We ran HSE06 on C_{i}^× in Hf3Ta2NbC6 in P-1 (24-atom cell, μi = μi(pure element)) (remark: doubtful: it includes the strain energy of another functional's geometry) and found that its formation energy is 4.8 eV. We ran LDA on Ga substituting for Zn (site 2 of 2) in Zn3MoN4 in Pmn21 (1 in 12) (remark: doubtful) and found that its net spin moment of the cell is 0.424 μB and its largest spin moment on one atom is 0.080 μB. When S_{Te} (site 1 of 2) in titanium ditelluride in P6_3mc (sublattice concentration 1/16) is calculated with rVV10, the density of states within about 0.4 eV of the Fermi level is 0.549 states/eV per atom. When the (001) surface of Na3HoCl6 in P21/c (10.1 Å film) is calculated with HSE06, the largest spin moment on one atom is 3.936 μB. We ran r²SCAN+SOC on N_{i}^× in KBaTa2O6 in Fm-3m (30-atom cell, μi = μi(pure element)) (remark: doubtful: it includes the strain energy of another functional's geometry) and found that its formation energy is 3.2 eV. We ran PBEsol on Ta3NbZn4 in I4mm and found that its density of states within about 0.4 eV of the Fermi level is 0.802 states/eV per atom, its highest zone-centre vibration of the computed cell is 205.3 cm⁻¹ and its energy of mixing from TaZn and NbZn in the P4/nmm structure is 0.534 meV/atom. When Sc6GeTe4S in C2/m is calculated with r2SCAN, the transverse speed of sound in a polycrystal is 2.788 km/s and the elastic Debye temperature is 321.3 K. When As_{S} (site 2 of 3) in Cu2ZnSnS3Se in P1 (sublattice concentration 1/12) is calculated with r2SCAN, the lattice constant a is 5.490 Å, the lattice constant b is 5.492 Å, the lattice constant c is 6.754 Å, the mean distance from the doped site to its 4 nearest neighbours is 2.406 Å and the change in volume per atom is 0.830 %. When Ga substituting for Si (site 4 of 5) in GeSi7 in Pmma (1 in 28) is calculated with r2SCAN (remark: doubtful), the substitution energy is 0.6 eV. When the (010) surface of MgPb2S3 in Immm (11.5 Å film) is calculated with PBEsol, the electron affinity is 3.3 eV. When a (10-10)-oriented CePtIn surface in P-62m (6.5 Å thick) is calculated with HSE06, the density of states within about 0.2 eV of the Fermi level is 0.865 states/eV per atom. We ran r²SCAN+rVV10 on a neutral K vacancy in K2B2S7 in P-1 (44-atom cell) (remark: doubtful: the moment doesn't fit the electron count, so bands are partly filled on this k-mesh) and found that its net spin moment of the cell is 0.849 μB and its largest spin moment on one atom is 0.048 μB. When a (10-10)-oriented manganese selenide surface in P6_3mc (14.3 Å thick) is calculated with PBEsol (remark: not the ground state), the work function is 4.7 eV. When Si_{Al} (12-fold site) in Al3C in R-3m (sublattice concentration 1/21) is calculated with r2SCAN, the substitution energy is 0.3 eV. We ran r²SCAN+D3(BJ) on a (110)-oriented NaAuC2 surface in P4/mmm (7.9 Å thick) and found that its surface energy is 0.3 J/m2. When Fe substituting for Cu (site 3 of 3) in Ti3Cu4Al in Pmm2 (1 in 16) is calculated with PBEsol, the density of states within about 0.4 eV of the Fermi level is 0.750 states/eV per atom, the net spin moment of the cell is 0.000 μB and the largest spin moment on one atom is 0.000 μB.